When SnPtMg2 [P4/mmm] is calculated with DFT-r2SCAN, the enthalpy of formation is -0.5 eV/atom.

We ran MACE-MPA-0 (machine-learned potential) on CdCaO2 [Pnma] and found that its enthalpy of formation is -2.1 eV/atom.

We ran SevenNet-l3i5 (machine-learned potential) on CdScNaH6 [P-6] and found that its enthalpy of formation is -0.1 eV/atom.

We ran DFT-HSE06 on Zn5RhCa [P4/mmm] and found that its enthalpy of formation is -0.2 eV/atom.

We ran DFT (LDA) on Mg2SrP2O8 [R-3] (remark: doubtful: it includes the strain energy of another functional's geometry) and found that its enthalpy of formation is -3.1 eV/atom.

We ran PET-OMAD-S (machine-learned potential) on Si5C3Ge2 [I-4m2] and found that its enthalpy of formation is 0.1 eV/atom.

When HgZn3SSe2Te [Pmm2] is calculated with PET-OMAD-S (machine-learned potential), the enthalpy of formation is -0.5 eV/atom.

We ran RPA@r2SCAN on Li2NaN [I-4m2] (remark: doubtful: it includes the strain energy of another functional's geometry) and found that its enthalpy of formation is -0.2 eV/atom.

We ran PET-OMat-S (machine-learned potential) on GaInPt10 [C2/m] and found that its enthalpy of formation is -0.3 eV/atom.

When Cu2Ag [Immm] is calculated with DFT-PBEsol, the enthalpy of formation is 0.1 eV/atom.

When MoZrTi2C4 [Pmmm] is calculated with DFT-r2SCAN, the enthalpy of formation is -0.8 eV/atom.

When lanthanum copper oxytelluride [P4/nmm] is calculated with DFT-r2SCAN, the enthalpy of formation is -2.1 eV/atom.